WS2 (tungsten disulfide) (space group P63/mmc) ((0001) plane strained biaxially by +1.2%) was studied in PBE+D3(BJ), where its static εr equals 11.8. Within DFT (PBEsol), ordered Ga0.5Al0.5N (space group P3m1) is found to have a static εr of 9.4. ordered Cd0.5Zn0.5Te (space group P-4m2) (+1.6% strain applied along the [001] axis) was studied in DFT (PBE) (remark: doubtful), where its static εr equals 13.2. Within DFT (PBEsol), NaMgF3 (space group Pnma) (+0.75% biaxial strain in the (001) plane) is found to have a static εr of 7.8.